Computed values

## isolated neutral Zr–Bi atom pair, spin treatment: unrestricted, state: lowest found
scalar-relativistic r2SCAN results
expectation value of S² (0.35 Å apart): 0.75
expectation value of S² (0.4 Å apart): 3.76
expectation value of S² (0.45 Å apart): 8.75
expectation value of S² (0.5 Å apart): 3.76
expectation value of S² (0.6 Å apart): 0.76
expectation value of S² (0.7 Å apart): 0.75

## isolated neutral Mg–Cl atom pair, spin treatment: unrestricted, state: lowest found
scalar-relativistic r2SCAN results
expectation value of S² (0.4 Å apart): 3.76
expectation value of S² (0.45 Å apart): 0.76
expectation value of S² (0.5 Å apart): 0.75
expectation value of S² (0.6 Å apart): 0.76
expectation value of S² (0.7 Å apart): 0.76
expectation value of S² (0.8 Å apart): 0.76

## isolated neutral Mo–Xe atom pair, spin treatment: unrestricted, state: lowest found
scalar-relativistic r2SCAN results
expectation value of S² (1.4 Å apart): 2.01
expectation value of S² (1.5 Å apart): 6.02
expectation value of S² (1.6 Å apart): 6.02
expectation value of S² (1.8 Å apart): 6.03
expectation value of S² (2 Å apart): 6.03
expectation value of S² (2.2 Å apart): 12.01

## isolated neutral Be–Ni atom pair, spin treatment: unrestricted, state: lowest found
scalar-relativistic r2SCAN results
expectation value of S² (0.1 Å apart): 2.00
expectation value of S² (0.125 Å apart): 2.00
expectation value of S² (0.15 Å apart): 2.00
expectation value of S² (0.2 Å apart): 2.00
expectation value of S² (0.25 Å apart): 2.00
expectation value of S² (0.3 Å apart): 2.00